Ag2BaIn2Mg (No. 164) | r²SCAN | average Bader charge of Ba 1.27 e | average Bader charge of Mg 1.53 e | average Bader charge of Ag -0.99 e | average Bader charge of In -0.41 e
Au4BaSi (No. 63) | r²SCAN | Im ε_inter at ħω = 3 eV 7.7 | Im ε_inter at ħω = 5 eV 5.0